DFT results

Task: estimate the OFR2 result for A15 Nb3Si [Pm-3n].
Answer: formation enthalpy -0.4 eV atom⁻¹